DFT results

Within r2SCAN meta-GGA, oxygen-site fluorine in HfO4Zr in #7 (O position, neighbour shell 1 Hf + 2 Zr averaging 2.11 Å, spin moment 1 μB at q = 0, 0 μB at q = -1) (remark: one charge would lose its carrier to a band; the host also self-traps holes; such energies were too low in their lab check) is found to have a vertical emission energy if radiative (hole capture at charge -1) of 3.34 eV.

Interstitial hydrogen neighboring hafnium-site tungsten in baddeleyite-type HfO2 (M_tot = 2 μ_B at q = +1, M_tot = 1 μ_B at q = 0, metastable state at q = +1) was studied in HISS (remark: the host also self-traps holes; such values missed their lab check), where its vertical emission energy if radiative (hole capture at charge 0) equals 0.80 eV.

Sc on Si's site next to vanadium (V, which isn't a vacancy) on Si's site in 4H-SiC in P63mc (on the quasi-cubic site of Si and the quasi-cubic site of Si, net spin 1 μB at charge -1 and 2 μB at charge -2) was studied in HISS (remark: the pair isn't bound at some charges; such values missed their lab check), where its vertical emission energy if radiative (electron capture at charge -1) equals 0.47 eV, its vertical photoionization energy (electron release from charge -2) equals 1.42 eV, its vertical emission energy if radiative (hole capture at charge -2) equals 2.26 eV and its vertical photoionization energy (hole release from charge -1) equals 3.21 eV.

Within DD-r2SCAN, a gallium vacancy defect neighboring gallium-site hafnium in monoclinic Ga2O3 (at Ga sites with 4 O neighbors (average 1.84 Å) and 4 O neighbors (average 1.84 Å), spin moment 2 μB in the +2 charge state and 1 μB in the +1 charge state) (remark: one charge is never the lowest (negative U); the pair isn't bound at some charges; the host also self-traps holes; such values missed their lab check) is found to have a vertical emission energy if radiative (hole capture at charge +1) of 0.36 eV and a vertical photoionization energy (hole release from charge +2) of 4.67 eV.

An oxygen vacancy defect neighboring oxygen-site carbon in alpha-quartz O2Si (net spin moment: 2 μB for charge 0, 1 μB for charge -1) was studied in HISS (remark: the spin is unsure; such values missed their lab check), where its vertical emission energy if radiative (electron capture at charge 0) equals 2.53 eV, its vertical photoionization energy (electron release from charge -1) equals 5.00 eV, its vertical emission energy if radiative (hole capture at charge -1) equals 3.97 eV and its vertical photoionization energy (hole release from charge 0) equals 6.44 eV.

Oxygen-site arsenic in m-O2Zr (O site with 4 Zr ligands, mean bond length 2.21 Å, net spin moment 1 μB when the charge is +4 and 0 μB when it is +3) was studied in r2SCAN meta-GGA (remark: it has rearranged away from the named sites; one charge is never the lowest (negative U); the host also self-traps holes; such energies were too low in their lab check), where its vertical emission energy if radiative (hole capture at charge +3) equals 0.19 eV and its vertical photoionization energy (hole release from charge +4) equals 1.77 eV.

Within HISS, a substitutional tellurium impurity neighboring a substitutional tin impurity in Si (net spin moment: 0 μB for charge +2, 1 μB for charge +1) (remark: such values missed their lab check) is found to have a vertical emission energy if radiative (electron capture at charge +2) of 0.35 eV, a vertical photoionization energy (electron release from charge +1) of 0.41 eV, a vertical emission energy if radiative (hole capture at charge +1) of 1.01 eV and a vertical photoionization energy (hole release from charge +2) of 1.07 eV.

Nitrogen-site phosphorus in AlN (net spin moment: 0 μB for charge +4, 1 μB for charge +3) was studied in r2SCAN meta-GGA (remark: it has rearranged away from the named sites; the same atoms are lower as another defect; an unsure charge correction; one charge would lose its carrier to a band; such energies were too low in their lab check), where its vertical emission energy if radiative (electron capture at charge +4) equals 3.01 eV and its vertical photoionization energy (hole release from charge +4) equals 1.90 eV.

Oxygen-site nitrogen in C-type O3Y2 (net spin moment: 1 μB for charge 0, 0 μB for charge -1) was studied in HISS (remark: such values missed their lab check), where its vertical emission energy if radiative (electron capture at charge 0) equals 2.07 eV and its vertical photoionization energy (electron release from charge -1) equals 4.37 eV.

C on O's site next to a vacancy of O in alpha-Al2O3 in R-3c (net spin 0 μB at charge +2 and 1 μB at charge +1, in a metastable form at charge +2) was studied in HSE06 hybrid DFT (remark: a lower electronic state was found; such energies were too low in their lab check), where its vertical emission energy if radiative (electron capture at charge +2) equals 2.14 eV, its vertical photoionization energy (electron release from charge +1) equals 6.90 eV, its vertical emission energy if radiative (hole capture at charge +1) equals 1.21 eV and its vertical photoionization energy (hole release from charge +2) equals 5.98 eV.

Within HISS, gallium-site cadmium neighboring gallium-site cadmium in GaN (net spin moment: 3 μB for charge +1, 2 μB for charge 0) (remark: the spin is unsure; such values missed their lab check) is found to have a vertical emission energy if radiative (electron capture at charge +1) of 3.19 eV and a vertical photoionization energy (hole release from charge +1) of 0.87 eV.

Indium-site ruthenium in bixbyite In2O3 (In site with 6 O ligands, mean bond length 2.18 Å, net spin moment 3 μB when the charge is +2 and 2 μB when it is +1) was studied in r2SCAN meta-GGA (remark: the host also self-traps holes; such energies were too low in their lab check), where its vertical emission energy if radiative (hole capture at charge +1) equals 0.35 eV and its vertical photoionization energy (hole release from charge +2) equals 1.57 eV.

Within r2SCAN meta-GGA, magnesium-site silver in MgO (net spin moment: 2 μB for charge +1, 1 μB for charge 0) (remark: such energies were too low in their lab check) is found to have a vertical emission energy if radiative (electron capture at charge +1) of 3.44 eV, a vertical photoionization energy (electron release from charge 0) of 5.52 eV, a vertical emission energy if radiative (hole capture at charge 0) of 0.18 eV and a vertical photoionization energy (hole release from charge +1) of 2.25 eV.

A nitrogen vacancy defect neighboring silicon-site aluminum in beta-N4Si3 (N site with 3 Si ligands, mean bond length 1.73 Å, net spin moment 1 μB when the charge is +1 and 0 μB when it is 0) was studied in HISS (remark: one charge is never the lowest (negative U); such values missed their lab check), where its vertical emission energy if radiative (electron capture at charge +1) equals 3.63 eV and its vertical photoionization energy (hole release from charge +1) equals 3.00 eV.

A substitutional gold impurity in C in #227 (net spin moment: 2 μB for charge +1, 3 μB for charge 0) was studied in HISS (remark: the spin is unsure; such values missed their lab check), where its vertical emission energy if radiative (electron capture at charge +1) equals 3.91 eV, its vertical photoionization energy (electron release from charge 0) equals 4.29 eV, its vertical emission energy if radiative (hole capture at charge 0) equals 1.73 eV and its vertical photoionization energy (hole release from charge +1) equals 2.11 eV.